| crystal | symmetry | observed | theory | result |
|---|---|---|---|---|
| body-centered tetragonal C | - | C (graphite, P63/mmc): density = 2.25 g/cm³ (fibre) | PBEsol | ρ 3.364 g/cm³; mean distance to the closest neighbouring atom 1.516 Å; lattice constant a 4.356 Å; c-axis length 2.499 Å; ⟨d⟩ from the C site to its 4 NNs 1.544 Å |
| BaRu2Sb2S | P4/mmm | - | PBEsol | ρ 7.655 g/cm³; mean distance to the closest neighbouring atom 2.606 Å; lattice constant a 4.585 Å; c-axis length 6.345 Å; ⟨d⟩ from the Ru site to its 2 NNs 2.293 Å |